Simulation summary

* Sr2(SeO3)(SeO4) [P-1]: DD-r2SCANH with spin-orbit coupling excess of the least direct gap over the band gap by DD-r2SCANH 0.20 eV
* K2Mo3O10 (potassium trimolybdate) [#15]: DD-r2SCANH with spin-orbit coupling excess of the least direct gap over the band gap by DD-r2SCANH 0.00 eV
* magnesium beryllium nitride MgBe2N2 [#164]: DD-r2SCANH excess of the least direct gap over the band gap by DD-r2SCANH 1.18 eV
* ThClF3 [#12]: DD-r2SCANH with spin-orbit coupling excess of the least direct gap over the band gap by DD-r2SCANH 0.03 eV